reaction Ni(CH2CHCH2)2(g) + SiH3CH3(g) → NiSi(s) + 7/2 C2H2(g) + 9/2 H2(g); RPBE//rev-vdW-DF2 (remark: this method missed its lab check, putting depositions too far uphill); ZPE-uncorrected reaction energy (electronic energies only): 6.86 eV; free energy change of the reaction at 200 °C, 1 bar of each gas: 2.21 eV; free energy change of the reaction at 300 °C, 1 bar of each gas: 1.42 eV; free energy change of the reaction at 400 °C, 1 bar of each gas: 0.61 eV
reaction Ti(CH3CH(CH3)O)4(g) + 5 AlH3(N(CH3)3)(g) → TiAl(s) + 4 AlH2(CH3CH(CH3)O)(g) + 5 N(CH3)3(g) + 7/2 H2(g); r²SCAN+rVV10//rev-vdW-DF2 (remark: this method missed its lab check, putting depositions too far uphill); ZPE-uncorrected reaction energy (electronic energies only): 4.49 eV; free energy change of the reaction at 200 °C, 1 bar of each gas: -0.42 eV; free energy change of the reaction at 300 °C, 1 bar of each gas: -1.35 eV; free energy change of the reaction at 400 °C, 1 bar of each gas: -2.28 eV
reaction TiCpCl3(g) + 5/2 [AlI3]2(g) + 15/2 H2(g) → Al3Ti(s) + AlCp(g) + AlCl3(g) + 15 HI(g); r²SCAN+rVV10//rev-vdW-DF2 (remark: this method missed its lab check, putting depositions too far uphill); ZPE-uncorrected reaction energy (electronic energies only): 18.31 eV; free energy change of the reaction at 200 °C, 1 bar of each gas: 13.43 eV; free energy change of the reaction at 300 °C, 1 bar of each gas: 12.53 eV; free energy change of the reaction at 400 °C, 1 bar of each gas: 11.66 eV
reaction Mo((CH3)3CN)2Cl2(g) + CH3CH(CH3)OH(g) → Mo(s) + 2 CH3C(CH2)CH3(g) + CH3C(CH3)O(g) + H2(g) + N2(g) + 2 HCl(g); rev-vdW-DF2 (remark: this method missed its lab check, putting depositions too far uphill); ZPE-uncorrected reaction energy (electronic energies only): 3.67 eV; free energy change of the reaction at 200 °C, 1 bar of each gas: -0.53 eV; free energy change of the reaction at 300 °C, 1 bar of each gas: -1.27 eV; free energy change of the reaction at 400 °C, 1 bar of each gas: -2.01 eV
the reaction RuCl4(g) + Si2H6(g) → Ru(s) + 2 SiCl2(g) + 3 H2(g); r²SCAN+rVV10//rev-vdW-DF2 (remark: this method missed its lab check, putting depositions too far uphill); ZPE-uncorrected reaction energy (electronic energies only): -1.81 eV; free energy change of the reaction at 200 °C, 1 bar of each gas: -3.74 eV; free energy change of the reaction at 300 °C, 1 bar of each gas: -4.10 eV; free energy change of the reaction at 400 °C, 1 bar of each gas: -4.46 eV
reaction MoI4(g) + 3 SiH3CH3(g) → MoSi2(s) + SiI4(g) + 9/2 H2(g) + 3 CH3(g); r²SCAN+rVV10//rev-vdW-DF2 (remark: this method missed its lab check, putting depositions too far uphill); ZPE-uncorrected reaction energy (electronic energies only): 3.02 eV; free energy change of the reaction at 200 °C, 1 bar of each gas: 0.20 eV; free energy change of the reaction at 300 °C, 1 bar of each gas: -0.29 eV; free energy change of the reaction at 400 °C, 1 bar of each gas: -0.79 eV
reaction Rh(C2H4)2Cp(g) + 23/2 H2(g) → Rh(s) + 9 CH4(g); optB88-vdW//rev-vdW-DF2 (remark: this method missed its lab check, putting depositions too far uphill); ZPE-uncorrected reaction energy (electronic energies only): -10.36 eV; free energy change of the reaction at 200 °C, 1 bar of each gas: -7.05 eV; free energy change of the reaction at 300 °C, 1 bar of each gas: -6.72 eV; free energy change of the reaction at 400 °C, 1 bar of each gas: -6.34 eV
reaction RhCp(CO)2(g) + 17/14 Al(CH3)3(g) + 1/2 H2(g) → RhAl(s) + 3/14 Al(CH3)2Cp(g) + CpH(g) + 2 CO(g) + 15/7 CH4(g); optB88-vdW//rev-vdW-DF2 (remark: this method missed its lab check, putting depositions too far uphill); ZPE-uncorrected reaction energy (electronic energies only): -1.63 eV; free energy change of the reaction at 200 °C, 1 bar of each gas: -2.97 eV; free energy change of the reaction at 300 °C, 1 bar of each gas: -3.24 eV; free energy change of the reaction at 400 °C, 1 bar of each gas: -3.51 eV
reaction 10/3 TaSi2(s) + TaCp(CO)4(g) → 2 SiO2(s) + 14/3 SiC(s) + 13/3 TaC(s) + 5/2 H2(g); rev-vdW-DF2 (remark: this method missed its lab check, putting depositions too far uphill); ZPE-uncorrected reaction energy (electronic energies only): -15.49 eV; free energy change of the reaction at 200 °C, 1 bar of each gas: -15.77 eV; free energy change of the reaction at 300 °C, 1 bar of each gas: -15.71 eV; free energy change of the reaction at 400 °C, 1 bar of each gas: -15.64 eV
the reaction TaI5(g) + 13/4 SiH2I2(g) → TaSi2(s) + 5/4 SiI4(g) + 13/2 HI(g); optB88-vdW//rev-vdW-DF2 (remark: this method missed its lab check, putting depositions too far uphill); ZPE-uncorrected reaction energy (electronic energies only): 3.34 eV; free energy change of the reaction at 200 °C, 1 bar of each gas: 1.18 eV; free energy change of the reaction at 300 °C, 1 bar of each gas: 0.79 eV; free energy change of the reaction at 400 °C, 1 bar of each gas: 0.40 eV
reaction Co(CH2CHCH2)(CO)3(g) + 2 SiH4(g) → CoSi2(s) + CH3CHCH2(g) + 3 CO(g) + 7/2 H2(g); optB88-vdW//rev-vdW-DF2 (remark: this method missed its lab check, putting depositions too far uphill); ZPE-uncorrected reaction energy (electronic energies only): 0.49 eV; free energy change of the reaction at 200 °C, 1 bar of each gas: -2.43 eV; free energy change of the reaction at 300 °C, 1 bar of each gas: -2.99 eV; free energy change of the reaction at 400 °C, 1 bar of each gas: -3.56 eV
the reaction Co(tmeda)Cl2(g) + 1/2 SiH2I2(g) → Co(s) + tmeda(g) + 1/2 SiCl2(g) + 1/2 I2(g) + HCl(g), tmeda: tetramethylethylenediamine; optB88-vdW//rev-vdW-DF2 (remark: this method missed its lab check, putting depositions too far uphill); ZPE-uncorrected reaction energy (electronic energies only): 1.42 eV; free energy change of the reaction at 200 °C, 1 bar of each gas: 0.31 eV; free energy change of the reaction at 300 °C, 1 bar of each gas: 0.11 eV; free energy change of the reaction at 400 °C, 1 bar of each gas: -0.09 eV
the reaction Ni(iPr-amd)2(g) + 2/3 Si3H8(g) → NiSi2(s) + 2 CH3CH(CH3)NCCH2(g) + 2 CH3CN(g) + C2H2(g) + 20/3 H2(g), iPr-amd: N,N'-diisopropylacetamidinate; optB88-vdW//rev-vdW-DF2 (remark: this method missed its lab check, putting depositions too far uphill); ZPE-uncorrected reaction energy (electronic energies only): 7.27 eV; free energy change of the reaction at 200 °C, 1 bar of each gas: -0.96 eV; free energy change of the reaction at 300 °C, 1 bar of each gas: -2.38 eV; free energy change of the reaction at 400 °C, 1 bar of each gas: -3.80 eV
reaction Cu(P(CH3)3)Cp(g) + 3 AlH3(N(CH3)3)(g) → CuAl2(s) + AlCp(g) + 3 N(CH3)3(g) + P(CH3)3(g) + 9/2 H2(g); rev-vdW-DF2 (remark: this method missed its lab check, putting depositions too far uphill); ZPE-uncorrected reaction energy (electronic energies only): -0.07 eV; free energy change of the reaction at 200 °C, 1 bar of each gas: -3.48 eV; free energy change of the reaction at 300 °C, 1 bar of each gas: -4.13 eV; free energy change of the reaction at 400 °C, 1 bar of each gas: -4.79 eV
NbF5(g) + 13/4 SiH2Cl2(g) → NbSi2(s) + 5/4 SiF4(g) + 13/2 HCl(g); optB88-vdW//rev-vdW-DF2 (remark: this method missed its lab check, putting depositions too far uphill); ZPE-uncorrected reaction energy (electronic energies only): 2.12 eV; free energy change of the reaction at 200 °C, 1 bar of each gas: 0.27 eV; free energy change of the reaction at 300 °C, 1 bar of each gas: -0.10 eV; free energy change of the reaction at 400 °C, 1 bar of each gas: -0.47 eV
reaction Ir(MeCp)(chd)(g) + 3/16 chd(g) → Ir(s) + cyclo[C(CH2)CHCHCHCH](g) + C6H6(g) + 9/8 CH4(g), chd: 1,3-cyclohexadiene; rev-vdW-DF2 (remark: this method missed its lab check, putting depositions too far uphill); ZPE-uncorrected reaction energy (electronic energies only): -0.60 eV; free energy change of the reaction at 200 °C, 1 bar of each gas: -2.19 eV; free energy change of the reaction at 300 °C, 1 bar of each gas: -2.49 eV; free energy change of the reaction at 400 °C, 1 bar of each gas: -2.79 eV